Computed values

With GGA-PBEsol, we obtain for a neutral Te-on-Se antisite in a sheet of GeSb2SeTe3 (28-atom cell) (remark: doubtful) an ionization potential of 4.36 eV.